| Formula | Theory | Remark | Adatom binding energy relative to the free atom (negative = bound) [eV] |
|---|---|---|---|
| a single Hf adatom on bare ZrN(100) | r2SCAN+rVV10 | this method missed its lab check on metal adatoms; the program warned about an electronic state | -4.260 |
| single H atom adsorbed on the bare (-111) surface of monoclinic ZrO<sub>2</sub> | r2SCAN+rVV10 | not checked against measurements; may depend on the cell and k-mesh | -1.308 |
| one Ag adatom on Si(111):Cl (one Cl on each surface Si) | rev-vdW-DF2 | the same calculation in r2SCAN+rVV10 missed its lab check on metal adatoms | -0.779 |
| one Ag atom adsorbed on θ-TaN(0001) with NH occupying every site of the next N layer | r2SCAN+rVV10 | this method missed its lab check on metal adatoms; the program warned about an electronic state; the slab's magnetism may be an artefact; an idealized termination | -0.624 |
| single Co adatom on W-substituted Cu(100) (W in 1/4 of the top layer) | r2SCAN+rVV10 | this method missed its lab check on metal adatoms; the adatom is metastable, as it's lower once it enters or rearranges the surface; the adatom is partly embedded, or the surface buckles under it; the added element's arrangement is assumed | -4.631 |
| Al adatom on single-layer 1T-SnS<sub>2</sub> | r2SCAN+rVV10 | this method missed its lab check on metal adatoms; may depend on the cell and k-mesh | -3.734 |
| adsorbed Fe monomer on TiN(111) precovered with one monolayer of O in the positions of the next N atoms | rev-vdW-DF2 | the same calculation in r2SCAN+rVV10 missed its lab check on metal adatoms; an idealized termination | -3.132 |
| a single Si adatom on Au(100) | r2SCAN+rVV10 | not checked against measurements | -5.187 |
| single Na adatom on a MoTe<sub>2</sub> monolayer | rev-vdW-DF2 | the same calculation in r2SCAN+rVV10 missed its lab check on metal adatoms | -0.855 |
| isolated Ni(ads) on biaxially strained Ir(111) (ε = −3%, compressive) | PBEsol | the same calculation in r2SCAN+rVV10 missed its lab check on metal adatoms | -4.542 |
| iridium adatom on niobium (100) | PBEsol | the same calculation in r2SCAN+rVV10 missed its lab check on metal adatoms | -9.438 |
| single Ir atom adsorbed on the Ni(111) surface at a biaxial tensile strain of 1.5% | RPBE | the same calculation in r2SCAN+rVV10 missed its lab check on metal adatoms | -4.577 |